First-principles data

Q: What does r2SCAN give for Ga4InCu2 (C2/m, no. 12) (+1.5% (100) biaxial strain)?
A: The density of electronic states g(E) within roughly 0.2 eV on either side of the Fermi level is 0.314 states/eV per atom and the mean in-plane stress σ_∥ (positive = tensile) is 1.723 GPa.